First-principles data

wurtzite aluminum nitride, (11$\bar{2}$0) surface, 7.8 Å thick film by DFT-LDA -> electron affinity χ 3.07 eV; vs experiment: AlN (P63mc): electron affinity = 1.9 eV
ordered GaSe$_{0.25}$S$_{0.75}$ (#8) by PBE+D3(BJ) -> K$_0$ 34 GPa
HfMoCN (#156) by SevenNet-l3i5 (machine-learned potential) -> volume 11.3 Å³ per atom
trigonal lithium niobate, (11$\bar{2}$0) surface, 7.8 Å thick film by DFT (PBE) -> electron affinity χ 4.12 eV; vs experiment: LiNbO3 (R3c): electron affinity = 1.5 eV
InGa$_2$As$_2$Sb (#156) by DFT (PBEsol) -> shear modulus (VRH average) 31.29 GPa, polycrystalline Young's modulus (Hill) 79.70 GPa, single-crystal elastic constant C11 104.6 GPa, single-crystal elastic constant C12 38.27 GPa, single-crystal elastic constant C13 31.91 GPa, single-crystal elastic constant C33 115.2 GPa
ordered Sn$_{0.25}$Ge$_{0.75}$ (#115) by GFN1-xTB (tight binding) -> ΔH$_{mix}$ from the Fd$\bar{3}$m end members Ge and Sn -144.6 meV atom⁻¹
ordered Mg$_{0.5}$Zn$_{0.5}$O (#166), (10$\bar{1}$0) surface, 5.3 Å thick film by PBE+D3(BJ) (remark: doubtful: it includes the strain energy of another functional's geometry) -> E$_{surf}$ 2.01 J m⁻²
D022 ZrAl3 (I4/mmm), neutral Al-on-Zr antisite, 36-atom cell, Al-rich by MACE-MPA-0 (machine-learned potential) -> formation enthalpy 0.83 eV
LiGaSSe (P3m1) by PBE+D3 -> computed largest E$_g$ near the Fermi energy 0.850 eV, computed energy separation between the highest filled and lowest empty states 0.850 eV
In$_4$AlAs$_2$Sb$_3$ (#8) by DFT (PBEsol) -> E$_{form}$ -0.13 eV atom⁻¹
Cd$_3$Mg$_3$SSe$_5$ (#156) by HSE03 -> computed largest E$_g$ near the Fermi energy 1.876 eV, computed energy separation between the highest filled and lowest empty states 1.876 eV
α-Ti (P63/mmc), (0001) surface, 11.5 Å film by DFT (r2SCAN) -> E$_{surf}$ 2.20 J m⁻²; vs experiment: Ti (P63/mmc): mean surface energy = 1.7 J/m²
TiO$_2$ (titanium dioxide), (001) slab, thickness ≈ 9 Å, Se substituted for the outermost O by DFT-LDA -> electron affinity χ 5.15 eV
CdSnSb$_2$ (#160) by DFT (PBE) -> density of states within about 0.4 eV of the Fermi energy 0.261 states/eV per atom
Au$_2$Al, (110) slab, thickness ≈ 9 Å, Zn substituted for the outermost Al by DFT (PBEsol) (remark: doubtful) -> density of states within about 0.2 eV of the Fermi energy 0.303 states/eV per atom
Pd$_3$P$_2$S$_8$ (palladium thiophosphate) (#164), atomically thin sheet, 2 layers thick by PBE0@PBE -> ionization energy 7.72 eV